Relaxed structures from a DFT study of MoI4 adsorbed on Si-terminated Mo3Si(110) precovered with 3.7 N(CH3)2 per nm²

They can include metastable forms and reference structures, such as a clean host or a free molecule. Learned potentials proposed many of the starting structures, and made any amorphous part.

A slab (C10H30I4Mo49N5Si24), relaxed in rev-vdW-DF2 with the first 32 atoms held:
122
Lattice="11.9807 0 0 -3.9936 11.2955 0 0 0 25" pbc="T T F"
Si 5.99 0 6
Si 9.984 1.412 6
Si 1.997 2.824 6
Si 5.99 4.236 6
Si -1.997 5.648 6
Si 1.997 7.06 6
Si 5.99 8.472 6
Si -1.997 9.884 6
Mo 0.499 0.706 6.865
Mo 3.494 0.706 6.865
Mo -0.499 3.53 6.865
Mo 8.486 3.53 6.865
Mo 4.493 6.354 6.865
Mo 7.488 6.354 6.865
Mo 0.499 9.178 6.865
Mo 3.494 9.178 6.865
Mo 7.987 0.706 7.729
Mo 5.99 2.118 7.729
Mo 3.994 3.53 7.729
Mo 1.997 4.942 7.729
Mo 0 6.354 7.729
Mo -1.997 7.766 7.729
Mo 7.987 9.178 7.729
Mo 5.99 10.589 7.729
Mo 1.498 2.118 8.594
Mo 10.483 2.118 8.594
Mo 6.489 4.942 8.594
Mo 9.485 4.942 8.594
Mo 2.496 7.766 8.594
Mo 5.491 7.766 8.594
Mo -1.498 10.589 8.594
Mo 1.498 10.589 8.594
Si 0 0.015 9.433
Si 3.984 1.401 9.414
Si 7.981 2.81 9.429
Si -0.005 4.227 9.449
Si 3.991 5.638 9.431
Si 7.997 7.072 9.447
Si 0.019 8.468 9.43
Si 3.992 9.895 9.443
Mo 6.543 0.758 10.345
Mo 5.415 3.449 10.262
Mo 1.478 6.253 10.332
Mo -1.442 6.415 10.334
Mo -2.528 9.128 10.317
Mo 6.543 9.246 10.319
Mo 9.428 0.647 10.358
Mo 2.529 3.594 10.353
Mo 2.009 0.708 11.136
Mo 9.978 3.506 11.132
Mo 7.988 4.938 11.104
Mo 5.994 6.363 11.119
Mo 3.982 7.742 11.101
Mo 0.021 10.608 11.132
Mo -0.001 2.12 11.164
Mo 2.004 9.165 11.172
Mo -0.425 7.919 11.972
Mo 7.596 10.671 12.014
Mo 4.392 1.985 12.062
Mo 7.555 2.253 12.079
Mo 8.408 7.748 12.094
Mo 4.432 10.421 12.095
Mo 0.439 4.837 12.199
Mo 3.532 5.055 12.216
Si 5.963 4.155 12.561
Si 9.924 5.691 12.697
Si 6.03 8.457 12.721
Si 2.058 2.878 12.777
Si 1.886 6.992 12.753
Si -1.949 9.898 12.842
Si 2.127 11.288 12.82
Si 10.014 1.3 12.858
H 4.803 2.308 14.003
H 8.456 3.474 14.044
N 9.073 6.63 14.036
H 3.604 0.871 14.093
H 7.437 1.936 14.099
H 7.356 5.427 14.136
N 5.169 9.243 14.114
H 3.59 7.847 14.173
Mo 1.999 4.956 14.414
H 0.577 0.306 14.452
N 5.633 0.38 14.482
C 4.54 1.297 14.515
N 9.526 1.697 14.539
H -1.142 7.686 14.536
N -1.7 10.399 14.518
C 8.332 2.494 14.552
H 6.789 10.485 14.643
I -0.593 4.342 14.804
C 7.991 6.014 14.804
C 4.1 8.549 14.836
I 4.701 5.118 14.943
H 0.169 9.486 14.895
C -2.089 7.369 14.999
C 6.059 9.824 15.12
H 3.361 9.261 15.216
C -2.731 11.153 15.196
H 7.378 6.804 15.271
H -2.649 8.255 15.329
C -0.67 9.948 15.434
H 7.443 0.016 15.488
H 4.291 1.673 15.522
H 7.966 2.696 15.573
H 8.394 5.364 15.604
C 6.378 0.174 15.713
H 4.509 7.988 15.692
H 6.6 9.028 15.667
H 1.699 0.691 15.776
H 11.136 1.1 15.78
H 5.469 10.393 15.847
C 10.132 1.528 15.852
H -1.841 6.742 15.871
H -3.319 10.525 15.897
H -0.289 10.801 16.018
H -1.049 9.22 16.175
H 2.015 10.599 16.286
H 6.296 1.061 16.364
H 10.235 2.492 16.376
I 1.593 6.95 16.384
H 9.515 0.884 16.504
I 2.157 3.251 16.764

A slab (C10H30I4Mo49N5Si24), relaxed in rev-vdW-DF2 with the first 32 atoms held:
122
Lattice="11.9807 0 0 -3.9936 11.2955 0 0 0 25" pbc="T T F"
Si 5.99 0 6
Si 9.984 1.412 6
Si 1.997 2.824 6
Si 5.99 4.236 6
Si -1.997 5.648 6
Si 1.997 7.06 6
Si 5.99 8.472 6
Si -1.997 9.884 6
Mo 0.499 0.706 6.865
Mo 3.494 0.706 6.865
Mo -0.499 3.53 6.865
Mo 8.486 3.53 6.865
Mo 4.493 6.354 6.865
Mo 7.488 6.354 6.865
Mo 0.499 9.178 6.865
Mo 3.494 9.178 6.865
Mo 7.987 0.706 7.729
Mo 5.99 2.118 7.729
Mo 3.994 3.53 7.729
Mo 1.997 4.942 7.729
Mo 0 6.354 7.729
Mo -1.997 7.766 7.729
Mo 7.987 9.178 7.729
Mo 5.99 10.589 7.729
Mo 1.498 2.118 8.594
Mo 10.483 2.118 8.594
Mo 6.489 4.942 8.594
Mo 9.485 4.942 8.594
Mo 2.496 7.766 8.594
Mo 5.491 7.766 8.594
Mo -1.498 10.589 8.594
Mo 1.498 10.589 8.594
Si 0 0.015 9.433
Si 3.984 1.401 9.414
Si 7.981 2.81 9.429
Si -0.005 4.227 9.449
Si 3.991 5.637 9.431
Si 7.997 7.072 9.447
Si 0.019 8.468 9.43
Si 3.991 9.894 9.443
Mo 6.543 0.758 10.345
Mo 5.415 3.449 10.262
Mo 1.478 6.253 10.332
Mo -1.442 6.414 10.334
Mo -2.528 9.128 10.317
Mo 6.543 9.246 10.32
Mo 9.428 0.647 10.358
Mo 2.529 3.594 10.352
Mo 2.008 0.708 11.136
Mo 9.977 3.506 11.132
Mo 7.988 4.938 11.104
Mo 5.994 6.363 11.119
Mo 3.982 7.742 11.1
Mo 0.021 10.608 11.132
Mo -0.002 2.12 11.163
Mo 2.004 9.165 11.173
Mo -0.425 7.919 11.971
Mo 7.596 10.671 12.015
Mo 4.391 1.985 12.062
Mo 7.555 2.252 12.08
Mo 8.407 7.749 12.093
Mo 4.432 10.421 12.095
Mo 0.439 4.837 12.198
Mo 3.531 5.054 12.216
Si 5.963 4.154 12.561
Si 9.923 5.692 12.698
Si 6.029 8.458 12.722
Si 2.057 2.877 12.777
Si 1.887 6.993 12.753
Si -1.948 9.898 12.842
Si 2.127 11.288 12.82
Si 10.013 1.3 12.857
H 4.801 2.308 14.001
H 8.457 3.474 14.048
N 9.07 6.632 14.036
H 3.604 0.868 14.091
H 7.44 1.936 14.101
H 7.354 5.428 14.134
N 5.167 9.246 14.113
H 3.592 7.845 14.172
Mo 1.998 4.955 14.414
H 0.576 0.302 14.452
N 5.632 0.38 14.482
C 4.538 1.296 14.513
N 9.529 1.696 14.539
H -1.146 7.689 14.537
N -1.699 10.398 14.518
C 8.335 2.493 14.555
H 6.783 10.494 14.643
I -0.596 4.347 14.804
C 7.988 6.017 14.803
C 4.098 8.55 14.835
I 4.7 5.118 14.943
H 0.171 9.486 14.897
C -2.093 7.372 14.999
C 6.055 9.829 15.119
H 3.357 9.261 15.211
C -2.731 11.15 15.195
H 7.374 6.806 15.268
H -2.654 8.258 15.329
C -0.669 9.947 15.435
H 7.443 0.02 15.491
H 4.288 1.673 15.519
H 7.968 2.692 15.576
H 8.389 5.367 15.605
C 6.377 0.178 15.714
H 4.507 7.992 15.693
H 6.6 9.035 15.666
H 1.698 0.689 15.774
H 11.149 1.116 15.775
H 5.463 10.396 15.846
C 10.14 1.532 15.85
H -1.846 6.745 15.872
H -3.318 10.521 15.896
H -0.291 10.801 16.02
H -1.05 9.219 16.175
H 2.016 10.602 16.288
H 6.293 1.065 16.364
H 10.233 2.497 16.376
I 1.594 6.949 16.385
H 9.532 0.88 16.503
I 2.154 3.249 16.761

A slab (C10H30I4Mo49N5Si24), relaxed in rev-vdW-DF2 with the first 32 atoms held:
122
Lattice="11.9807 0 0 -3.9936 11.2955 0 0 0 25" pbc="T T F"
Si 5.99 0 6
Si 9.984 1.412 6
Si 1.997 2.824 6
Si 5.99 4.236 6
Si -1.997 5.648 6
Si 1.997 7.06 6
Si 5.99 8.472 6
Si -1.997 9.884 6
Mo 0.499 0.706 6.865
Mo 3.494 0.706 6.865
Mo -0.499 3.53 6.865
Mo 8.486 3.53 6.865
Mo 4.493 6.354 6.865
Mo 7.488 6.354 6.865
Mo 0.499 9.178 6.865
Mo 3.494 9.178 6.865
Mo 7.987 0.706 7.729
Mo 5.99 2.118 7.729
Mo 3.994 3.53 7.729
Mo 1.997 4.942 7.729
Mo 0 6.354 7.729
Mo -1.997 7.766 7.729
Mo 7.987 9.178 7.729
Mo 5.99 10.589 7.729
Mo 1.498 2.118 8.594
Mo 10.483 2.118 8.594
Mo 6.489 4.942 8.594
Mo 9.485 4.942 8.594
Mo 2.496 7.766 8.594
Mo 5.491 7.766 8.594
Mo -1.498 10.589 8.594
Mo 1.498 10.589 8.594
Si 0.008 0.011 9.435
Si 3.973 1.418 9.43
Si 7.968 2.816 9.444
Si 0.003 4.222 9.45
Si 7.99 7.058 9.418
Si 0.022 8.477 9.418
Si 3.99 9.878 9.436
Si 3.995 5.647 9.452
Mo 9.429 0.657 10.328
Mo 6.526 0.764 10.329
Mo 5.421 3.466 10.334
Mo -1.399 6.415 10.255
Mo -2.526 9.113 10.305
Mo 6.542 9.245 10.323
Mo 2.502 3.624 10.355
Mo 1.47 6.277 10.352
Mo 9.967 3.492 11.131
Mo 7.996 4.941 11.097
Mo 5.996 6.388 11.128
Mo 1.987 9.182 11.136
Mo -0.01 10.583 11.129
Mo 1.99 0.717 11.177
Mo -0.026 2.11 11.173
Mo 3.99 7.768 11.153
Mo 4.409 1.964 11.991
Mo 8.452 7.663 11.974
Mo -0.419 7.883 12.047
Mo 4.429 10.538 12.025
Mo 7.526 10.685 12.021
Mo 7.569 2.153 12.099
Mo 0.456 4.823 12.221
Mo 3.544 5.057 12.229
Si -1.98 5.739 12.566
Si 6.011 4.236 12.668
Si 2.078 2.885 12.788
Si 1.922 7.021 12.771
Si 5.994 8.553 12.788
Si -2.096 9.871 12.776
Si 5.969 0 12.853
Si 9.923 1.349 12.917
N 6.825 3.366 14.043
H -0.848 7.62 14.019
H 8.374 4.783 14.146
H 7.682 6.697 14.08
H 0.398 8.993 14.146
H 3.6 9.667 14.349
Mo 1.973 4.966 14.427
N -1.63 9.569 14.448
H 5.071 2.263 14.492
N 6.526 8.409 14.467
C -0.569 8.616 14.541
N 1.824 10.781 14.53
H 0.357 1.314 14.558
N 10.231 1.237 14.657
C 7.836 4.1 14.81
I 4.519 5.795 14.839
I -0.74 4.738 14.91
C 7.504 7.429 14.892
H 3.97 0.385 15.006
C 5.965 2.662 15
C 2.817 9.894 15.096
H 8.208 1.033 15.178
H 8.559 3.41 15.249
H 8.468 7.889 15.167
H 5.495 10.067 15.174
C -0.455 1.305 15.297
H 6.513 1.828 15.45
H 2.378 8.926 15.407
H -3.372 10.089 15.482
C 0.819 11.177 15.497
H 7.358 4.677 15.621
H -0.386 8.245 15.563
C 5.96 9.16 15.566
C 9.186 1.156 15.658
C -2.29 10.026 15.655
H 5.622 3.342 15.795
H 7.143 6.858 15.768
H -0.364 2.205 15.927
H 11.661 0.444 15.972
H 0.44 10.295 16.038
H 3.297 10.338 15.988
H -1.942 11.024 15.978
H 5.2 8.57 16.118
H 9.36 0.31 16.345
H 5.221 0.56 16.27
H 9.175 2.057 16.302
I 2.473 2.906 16.287
H 6.745 9.451 16.285
H -2.112 9.316 16.481
I 1.7 6.579 16.836

A slab (C10H30I4Mo49N5Si24), relaxed in rev-vdW-DF2 with the first 32 atoms held:
122
Lattice="11.9807 0 0 -3.9936 11.2955 0 0 0 25" pbc="T T F"
Si 5.99 0 6
Si 9.984 1.412 6
Si 1.997 2.824 6
Si 5.99 4.236 6
Si -1.997 5.648 6
Si 1.997 7.06 6
Si 5.99 8.472 6
Si -1.997 9.884 6
Mo 0.499 0.706 6.865
Mo 3.494 0.706 6.865
Mo -0.499 3.53 6.865
Mo 8.486 3.53 6.865
Mo 4.493 6.354 6.865
Mo 7.488 6.354 6.865
Mo 0.499 9.178 6.865
Mo 3.494 9.178 6.865
Mo 7.987 0.706 7.729
Mo 5.99 2.118 7.729
Mo 3.994 3.53 7.729
Mo 1.997 4.942 7.729
Mo 0 6.354 7.729
Mo -1.997 7.766 7.729
Mo 7.987 9.178 7.729
Mo 5.99 10.589 7.729
Mo 1.498 2.118 8.594
Mo 10.483 2.118 8.594
Mo 6.489 4.942 8.594
Mo 9.485 4.942 8.594
Mo 2.496 7.766 8.594
Mo 5.491 7.766 8.594
Mo -1.498 10.589 8.594
Mo 1.498 10.589 8.594
Si 0.004 0.006 9.436
Si 3.972 1.407 9.418
Si 7.984 2.826 9.418
Si 3.99 5.662 9.45
Si 8.006 7.067 9.444
Si 0.02 8.465 9.431
Si 3.985 9.873 9.435
Si -0.002 4.237 9.452
Mo 9.432 0.639 10.322
Mo 6.519 0.771 10.306
Mo 5.393 3.469 10.254
Mo -1.428 6.418 10.334
Mo -2.533 9.119 10.329
Mo 6.545 9.227 10.328
Mo 2.523 3.607 10.353
Mo 1.491 6.26 10.355
Mo 2.006 0.702 11.137
Mo 9.978 3.496 11.128
Mo 7.978 4.942 11.097
Mo 6.006 6.392 11.13
Mo 0.009 10.597 11.13
Mo 0.003 2.115 11.153
Mo 4.019 7.774 11.172
Mo 2.002 9.168 11.177
Mo 4.411 2.002 12.047
Mo 7.522 2.221 11.974
Mo -0.417 7.92 11.991
Mo 4.453 10.496 12.021
Mo 7.551 10.641 12.025
Mo 8.404 7.731 12.099
Mo 0.449 4.827 12.229
Mo 3.537 5.062 12.221
Si 5.973 4.146 12.566
Si 9.962 5.649 12.668
Si 6.089 0.014 12.779
Si 9.98 1.33 12.788
Si 2.07 2.864 12.771
Si 1.915 7 12.788
Si 6.048 8.534 12.915
Si -1.977 9.883 12.852
H 4.833 2.267 14.016
N 9.149 6.518 14.044
H 3.589 0.889 14.134
H 8.304 3.195 14.077
H 7.592 5.11 14.148
H 0.392 0.212 14.351
N 5.616 0.319 14.449
Mo 2.018 4.919 14.427
C 4.553 1.27 14.533
N 9.449 1.477 14.467
H -1.077 7.62 14.493
H 3.62 8.599 14.537
N -1.825 10.396 14.53
N 5.728 8.652 14.652
I -0.528 4.09 14.838
C 8.14 5.783 14.813
C 8.471 2.458 14.887
I 4.731 5.152 14.911
C -1.973 7.225 15
H 0.027 9.504 15
C -2.824 11.273 15.101
H 7.502 2.002 15.151
H 7.749 8.829 15.19
H 6.481 11.112 15.178
H 7.427 6.475 15.266
C 4.428 8.593 15.282
H 1.606 0.942 15.427
H -2.521 8.061 15.445
C -0.818 10.002 15.494
H 3.363 11.111 15.496
C 10.011 0.725 15.567
H 4.362 1.641 15.554
H 8.622 5.197 15.615
C 6.765 8.718 15.662
C 2.28 11.171 15.663
H 8.826 3.023 15.77
H -1.632 6.546 15.798
H 4.323 7.689 15.904
H 4.299 9.451 15.962
H 1.934 10.175 15.994
H -3.31 10.817 15.985
H -0.442 10.884 16.036
H 10.772 1.314 16.12
H 9.225 0.437 16.287
I 1.516 6.976 16.292
H 6.758 7.816 16.305
H -1.22 9.319 16.266
H 6.596 9.566 16.348
H 6.088 0.592 16.481
I 2.292 3.302 16.833

A slab (C10H30I4Mo49N5Si24, net moment 2.8 μB), relaxed in rev-vdW-DF2 with the first 32 atoms held:
122
Lattice="11.9807 0 0 -3.9936 11.2955 0 0 0 25" pbc="T T F"
Si 5.99 0 6
Si 9.984 1.412 6
Si 1.997 2.824 6
Si 5.99 4.236 6
Si -1.997 5.648 6
Si 1.997 7.06 6
Si 5.99 8.472 6
Si -1.997 9.884 6
Mo 0.499 0.706 6.865
Mo 3.494 0.706 6.865
Mo -0.499 3.53 6.865
Mo 8.486 3.53 6.865
Mo 4.493 6.354 6.865
Mo 7.488 6.354 6.865
Mo 0.499 9.178 6.865
Mo 3.494 9.178 6.865
Mo 7.987 0.706 7.729
Mo 5.99 2.118 7.729
Mo 3.994 3.53 7.729
Mo 1.997 4.942 7.729
Mo 0 6.354 7.729
Mo -1.997 7.766 7.729
Mo 7.987 9.178 7.729
Mo 5.99 10.589 7.729
Mo 1.498 2.118 8.594
Mo 10.483 2.118 8.594
Mo 6.489 4.942 8.594
Mo 9.485 4.942 8.594
Mo 2.496 7.766 8.594
Mo 5.491 7.766 8.594
Mo -1.498 10.589 8.594
Mo 1.498 10.589 8.594
Si 7.998 2.828 9.424
Si -0.013 4.223 9.436
Si 3.99 5.662 9.435
Si 7.997 7.067 9.446
Si 3.979 9.872 9.438
Si 7.989 11.281 9.445
Si 3.987 1.399 9.455
Si -0.001 8.483 9.453
Mo 9.421 0.61 10.297
Mo 6.543 0.766 10.318
Mo 5.45 3.472 10.306
Mo 2.533 3.609 10.326
Mo 1.411 6.282 10.296
Mo -1.409 6.43 10.328
Mo -2.519 9.11 10.366
Mo 6.514 9.246 10.352
Mo 1.996 0.686 11.144
Mo -0.006 2.082 11.12
Mo 9.993 3.527 11.144
Mo 7.99 4.97 11.12
Mo 6.005 6.372 11.148
Mo 4.008 7.777 11.146
Mo 1.978 9.165 11.137
Mo -0.01 10.568 11.198
Mo 4.467 2.101 12.043
Mo 7.565 2.246 11.98
Mo 3.593 5.034 11.998
Mo 0.443 4.791 12.115
Mo 8.442 7.724 12.063
Mo 4.39 10.479 12.11
Mo 7.503 10.606 12.073
Mo -0.444 7.808 12.256
Si 1.966 6.96 12.629
Si 5.998 0.092 12.723
Si 9.916 1.31 12.653
Si 2.03 2.802 12.715
Si -1.95 5.682 12.669
Si 5.994 4.201 12.812
Si 5.968 8.496 12.902
Si -2.002 9.88 12.892
N 1.258 3.726 14.112
N 3.035 10.879 14.145
H 3.626 0.541 14.281
H -0.486 2.529 14.291
H 2.246 8.921 14.266
H 7.426 6.186 14.44
H 4.79 6.311 14.373
N 6.445 4.308 14.51
H 3.094 4.734 14.49
N -1.95 10.472 14.549
H 7.636 1.586 14.573
N 5.623 8.223 14.616
C 0.174 3.147 14.912
C 2.545 9.738 14.932
C 2.189 4.408 15.031
H 8.461 4.83 14.962
C 7.433 5.247 15.018
C 2.948 0.178 15.067
C 7.477 0.625 15.088
H 5.127 2.775 15.094
C 4.865 7.099 15.133
H 8.588 9.098 15.209
H 6.409 10.082 15.215
H -0.442 3.966 15.335
I -0.313 7.481 15.345
H 3.838 7.389 15.429
H 2.391 1.048 15.474
C 5.755 3.558 15.55
H 1.712 5.295 15.476
H 1.67 10.034 15.54
H 8.429 0.334 15.557
H 3.325 9.383 15.615
C -2.826 9.959 15.586
C 5.999 9.163 15.658
H 0.563 2.547 15.755
H 2.497 3.72 15.839
H 6.72 0.77 15.879
H -3.536 10.737 15.929
H -0.439 11.057 15.896
H 5.359 6.683 16.029
H 7.23 5.484 16.073
H 6.476 3.084 16.235
H 5.104 4.219 16.154
H 6.75 8.724 16.34
H 5.129 9.44 16.281
H -2.241 9.626 16.462
Mo -1.366 5.625 17.141
I 9.573 3.202 17.588
I 8.843 7.135 18.328
I 0.788 5.543 18.629

A slab (C10H30Mo48N5Si24), relaxed in rev-vdW-DF2 with the first 32 atoms held:
117
Lattice="11.9807 0 0 -3.9936 11.2955 0 0 0 25" pbc="T T F"
Si 5.99 0 6
Si 9.984 1.412 6
Si 1.997 2.824 6
Si 5.99 4.236 6
Si -1.997 5.648 6
Si 1.997 7.06 6
Si 5.99 8.472 6
Si -1.997 9.884 6
Mo 0.499 0.706 6.865
Mo 3.494 0.706 6.865
Mo -0.499 3.53 6.865
Mo 8.486 3.53 6.865
Mo 4.493 6.354 6.865
Mo 7.488 6.354 6.865
Mo 0.499 9.178 6.865
Mo 3.494 9.178 6.865
Mo 7.987 0.706 7.729
Mo 5.99 2.118 7.729
Mo 3.994 3.53 7.729
Mo 1.997 4.942 7.729
Mo 0 6.354 7.729
Mo -1.997 7.766 7.729
Mo 7.987 9.178 7.729
Mo 5.99 10.589 7.729
Mo 1.498 2.118 8.594
Mo 10.483 2.118 8.594
Mo 6.489 4.942 8.594
Mo 9.485 4.942 8.594
Mo 2.496 7.766 8.594
Mo 5.491 7.766 8.594
Mo -1.498 10.589 8.594
Mo 1.498 10.589 8.594
Si 0.007 0.007 9.443
Si 3.98 1.397 9.434
Si 7.982 2.833 9.444
Si -0.004 4.219 9.433
Si 4.001 5.664 9.438
Si 7.986 7.05 9.435
Si 3.985 9.88 9.445
Si 0.014 8.472 9.451
Mo 9.447 0.657 10.315
Mo 6.533 0.77 10.342
Mo 5.421 3.449 10.303
Mo 2.557 3.617 10.319
Mo 1.451 6.265 10.306
Mo -1.447 6.407 10.331
Mo -2.532 9.116 10.32
Mo 6.529 9.23 10.32
Mo -0.003 2.13 11.144
Mo 7.994 4.941 11.144
Mo 5.982 6.355 11.144
Mo 2.009 0.7 11.152
Mo 9.988 3.533 11.154
Mo 4.003 7.767 11.163
Mo 1.995 9.195 11.168
Mo 0.001 10.596 11.157
Mo 7.54 2.181 12.033
Mo 8.438 7.717 12.002
Mo -0.488 7.815 12.043
Mo 4.487 10.552 12.011
Mo 7.525 10.634 12.003
Mo 4.468 2.045 12.085
Mo 0.446 4.883 12.081
Mo 3.529 4.997 12.116
Si 2.049 2.874 12.679
Si 5.948 4.17 12.662
Si 1.921 6.995 12.665
Si 9.978 1.386 12.834
Si 9.968 5.68 12.837
Si 6.035 0.014 12.863
Si 6.007 8.519 12.853
Si -2.057 9.829 12.853
H -0.606 3.382 14.389
H 4.158 6.952 14.419
H 8.36 3.841 14.463
H 2.64 9.042 14.522
H 0.536 0.271 14.601
N 10.299 1.584 14.558
N 9.628 5.524 14.559
N 5.881 8.148 14.575
N -1.897 10.166 14.57
N 2.154 11.084 14.611
H -0.21 8.928 14.78
H 5.73 1.818 15.004
C -0.853 2.62 15.14
C 8.546 4.72 15.1
H -0.787 6.814 15.088
C 4.954 7.188 15.138
H 7.627 9.231 15.053
H 5.209 11.159 15.056
C 1.438 0.004 15.174
H 2.096 0.903 15.197
H 7.596 5.287 15.172
C -0.769 9.694 15.341
C 2.575 9.856 15.258
H 5.459 6.237 15.406
C 9.773 0.665 15.548
C 6.001 0.897 15.54
H 0.094 2.211 15.543
C 6.904 8.552 15.525
C -1.635 6.296 15.556
H -0.07 10.518 15.558
H 3.569 9.967 15.733
H 7.464 7.674 15.904
H 10.601 3.111 15.978
H -2.279 7.055 16.038
H 10.588 0.2 16.133
H 6.939 1.082 16.097
H 8.804 4.366 16.113
H 4.488 7.59 16.059
H 1.866 9.557 16.054
H -2.851 11.071 16.216
H 5.212 0.69 16.289
H 9.111 1.19 16.263
H -1.237 5.633 16.349
H -1.1 9.254 16.303
H 6.45 9.056 16.4
